Crystal; Symmetry; System; Method; Remark; Work function [eV]; expt.
rhombohedral ZrBr; R-3m; 2D sheet, 1 monolayer; PBE+D3(BJ); doubtful; 3.45; -
(010)-oriented orthorhombic TiSi surface; Cmmm; 8.4 Å slab; DFT-PBE; -; 3.60; -
(110)-oriented tetragonal CuSnP₂ surface; I-42d; 7.9 Å slab; DFT-PBE; -; 4.93; -
(010)-oriented h-TiAl₂ surface; -; 6.0 Å slab; WC; -; 4.31; -
(0001)-oriented hexagonal close-packed Ru surface; -; 4.3 Å slab; DFT-PBE; -; 5.01; work function = 5.4 eV (hcp, single crystal, (0001) face)
(100)-oriented epsilon-AuSn₂ surface; -; 7.1 Å slab; DFT (LDA); -; 4.20; -
TiFeCl6; R3; sheet, 1 layer; r2SCAN+rVV10; doubtful: the cells may be in different spin or electronic states, so their differences needn't come from the stated change; 5.87; -
(001)-oriented C49 TiSi₂ surface; -; 3.6 Å slab; BLYP; -; 3.74; TiSi2 (Fddd): work function = 3.95 eV
(100)-oriented monoclinic ordered NiGe₀.₅Si₀.₅ surface; P2₁; 4.6 Å slab; DFT-PBEsol; -; 4.65; -
(11-20)-oriented hexagonal RuPt surface; P-6m2; 9.6 Å slab; r2SCAN+rVV10; -; 4.98; -
Ag; Fm-3m; (001) surface, 8.2 Å film; DFT-PBE; -; 4.19; work function = 4.64 eV (fcc, single crystal, (001) face)
(110)-oriented rock-salt TaC surface; Fm-3m; 11.0 Å slab; DFT-PBE; -; 4.08; TaC (Fm-3m): work function = 3.93 eV (298 K)